Computed values

## Ruddlesden-Popper barium orthostannate (001) surface in I4/mmm, 6.6 Å thick
PET-OMAD-S (machine-learned potential) results
E_surf: 0.5 J/m2

## cubic rhodium silicide (001) surface in P213, 4.7 Å thick
PBEsol results
remark: doubtful: it includes the strain energy of another functional's geometry
E_surf: 1.6 J/m2

## RuCo in P-3m1, (10-10) surface, 4.6 Å film
SevenNet-l3i5 (machine-learned potential) results
E_surf: 2.7 J/m2

## rhombohedral ordered In0.4Al0.6Sb (11-20) surface in R3m, 6.7 Å thick
r²SCAN+D4 results
remark: doubtful: it includes the strain energy of another functional's geometry
E_surf: 0.6 J/m2